Computed values

* clean (110) facet of W, reaction [C4H10O3P]H* + Hf(NMe2)4 → [C4H10O3P]Hf(NMe2)3* + HNMe2 (Hf(NMe2)4 = tetrakis(dimethylamido)hafnium) at a full inhibitor layer of butylphosphonic acid (bound by BuPO3H2 → PC4H10O3* + ½ H2; 5.4 per nm²), cell footprint 1.48 nm²: rev-vdW-DF2//r2SCAN+rVV10 (remark: not checked against measurements; from a constrained structure, not a true saddle) ETS relative to the separated reactants 4.72 eV, activation barrier relative to the adsorbed state 5.36 eV
* a-Si3N4 slab terminated by NH2 (4.3 nm⁻²) and NH (4.3 nm⁻²), reaction N-H* + Hf(MeCp)2Me2 → N-Hf(MeCp)2Me* + CH4 (Hf(MeCp)2Me2 = dimethylbis(methylcyclopentadienyl)hafnium) at a full inhibitor layer of acetic acid (bound by AcOH + NH2* → C2H3O2* + NH3; 4.3 per nm²), less one molecule per cell,, cell footprint 1.16 nm²: HSE06-D3(BJ)//r2SCAN+rVV10 (remark: not checked against measurements; its edge-sharing tetrahedra may be unusually reactive; one patch of a glass that a learned potential made; the slab has a lower form) ETS relative to the separated reactants 0.95 eV, change in transition-state energy due to the inhibitor (inhibited − uninhibited, most favorable site on each) 0.98 eV, energy change of reaction from isolated reactants to adsorbed products -0.79 eV, overall reaction energy, separated reactants to separated products -0.59 eV
* bare Ru(0001), reaction [C2H3O2]* + Ru(dmpd)2 → dmpd* + [C2H3O2]Ru(dmpd)* (Ru(dmpd)2 = bis(2,4-dimethylpentadienyl)ruthenium) at a full inhibitor layer of acetic acid (bound by AcOH → C2H3O2* + ½ H2; 7.6 per nm²), 1.57 nm² cell: optB88-vdW//r2SCAN+rVV10 (remark: not checked against measurements; a surface atom is drawn up, over an unknown barrier; from a constrained structure, not a true saddle; its electronic state is in doubt) ETS relative to the separated reactants 7.48 eV, activation barrier relative to the adsorbed state 8.14 eV
* amorphous SiO2 surface with an OH density of 4.1 nm⁻², reaction O-[C3H9Si]* + MoO2Cl2 → O-MoOCl2(O[C3H9Si])* at a full inhibitor layer of (diethylamino)trimethylsilane (bound by SiMe3(NEt2) + H* → SiC3H9* + C4H11N; 2.8 per nm²), cell footprint 1.45 nm²: r2SCAN+rVV10 (remark: not checked against measurements; one patch of a glass that a learned potential made; the slab has a lower form) ETS relative to the separated reactants 0.82 eV, activation barrier relative to the adsorbed state 1.29 eV, energy change of reaction from isolated reactants to adsorbed products -0.33 eV
* amorphous Al2O3 surface with an OH density of 7.2 nm⁻², reaction MoCl5 → MoCl4* + Cl* at a full inhibitor layer of methanethiol (bound by MeSH + OH* → CH3S* + H2O; 4.5 per nm²), cell footprint 1.11 nm²: r2SCAN+rVV10 (remark: not checked against measurements; from a constrained structure, not a true saddle; one patch of a glass that a learned potential made; the slab has a lower form) ETS relative to the separated reactants 0.40 eV, activation barrier relative to the adsorbed state 1.94 eV, change in transition-state energy due to the inhibitor (inhibited − uninhibited, most favorable site on each) 2.17 eV
* clean (110) facet of Mo, reaction Ru(tmm)(CO)3 → C7H5O3Ru* + H* (by C-H scission; Ru(tmm)(CO)3 = tricarbonyl(trimethylenemethane)ruthenium) at a full inhibitor layer of trimethoxy(propyl)silane (bound by Si(nPr)(OMe)3 → SiC5H13O2* + CH2O* + ½ H2; 2.0 per nm²), cell footprint 1.54 nm²: rev-vdW-DF2//r2SCAN+rVV10 (remark: not checked against measurements; an unconfirmed saddle) ETS relative to the separated reactants 0.44 eV, activation barrier relative to the adsorbed state 1.03 eV, change in transition-state energy due to the inhibitor (inhibited − uninhibited, most favorable site on each) 5.05 eV
* hydroxylated monoclinic ZrO2(-111), with 4.5 bridging OH per nm², reaction HfI4 → HfI3* + I*, 1.33 nm² cell: ωB97M-V//r2SCAN+rVV10 (remark: r2SCAN+rVV10 missed its lab check on barriers) ETS relative to the separated reactants -3.15 eV
* amorphous HfO2 surface with an OH density of 6.7 nm⁻², reaction Hf(NEtMe)4 → HfC12H32N4(H)* (in which the surface's O-H bond parts, with what it took from the surface in brackets; Hf(NEtMe)4 = tetrakis(ethylmethylamido)hafnium) at a full inhibitor layer of acetic acid (bound by AcOH + OH* → C2H3O2* + H2O; 6.7 per nm²), less one molecule per cell,, cell footprint 1.19 nm²: rev-vdW-DF2//r2SCAN+rVV10 (remark: not checked against measurements; one patch of a glass that a learned potential made) ETS relative to the separated reactants 0.27 eV, change in transition-state energy due to the inhibitor (inhibited − uninhibited, most favorable site on each) 1.50 eV, energy change of reaction from isolated reactants to adsorbed products -1.33 eV
* bare Cu(111), reaction AlMe3 → C3H8Al* + H* (by C-H scission; AlMe3 = trimethylaluminium) at a full inhibitor layer of acetic acid (bound by AcOH → C2H3O2* + ½ H2; 6.7 per nm²), less one molecule per cell,, 1.48 nm² cell: rev-vdW-DF2//r2SCAN+rVV10 (remark: not checked against measurements; the inhibitors move aside, over an unknown barrier) ETS relative to the separated reactants 0.75 eV, activation barrier relative to the adsorbed state 1.57 eV, change in transition-state energy due to the inhibitor (inhibited − uninhibited, most favorable site on each) 0.42 eV, energy change of reaction from isolated reactants to adsorbed products -0.18 eV
* fluorosilicate glass (SiOF) with 7% F (modelled as Si36F8O68), reaction Si-O + HF → Si-F + H-O of one molecule with one Si-O bond, lowest found in a search over such bonds: PBE0-D3(BJ) on r2SCAN+rVV10 geometries (remark: barely checked against measurements; the glass is a bond-switching model; probably about 0.2 eV too low, to judge by coupled cluster on molecules; the attacked bond doesn't fully break) energy of the activated complex relative to the free gas and the bare glass 0.73 eV
* clean TiN (100) facet, reaction [C2H6N]* + Ru(PhEt)(Et-chd) → [C2H6N]Ru(PhEt)* + Et-chd (Ru(PhEt)(Et-chd) = (1-ethyl-1,4-cyclohexadiene)(ethylbenzene)ruthenium) at a full inhibitor layer of bis(dimethylamino)dimethylsilane (bound by SiMe2(NMe2)2 → SiC4H12N* + C2H6N*; 1.1 per nm²), cell footprint 1.78 nm²: optB88-vdW//r2SCAN+rVV10 (remark: not checked against measurements; from a constrained structure, not a true saddle) ETS relative to the separated reactants 2.07 eV
* amorphous carbon hydrogenated to 36 at.% H (model composition C96H54), reaction C=C + HF → C(F)-CH of one molecule with one C=C bond, at one 1.34 Å bond picked for a low transition state, with the attacked C bonded to 3 C, and the double bond's other C to 1 H and 2 C at angles of 116° and 128° to the bond: PBE0-D3(BJ) on r2SCAN+rVV10 geometries (remark: barely checked against measurements; the glass is a bond-switching model; probably about 0.2 eV too low, to judge by coupled cluster on molecules) energy of the activated complex relative to the free gas and the bare glass 0.81 eV, activation energy relative to the molecule's lowest-energy state next to the bond 1.12 eV